| Formula | Space group | Functional | Compression modulus [GPa] |
|---|---|---|---|
| orthorhombic Ti4N | #65 | hybrid DFT (HSE06) | 163 |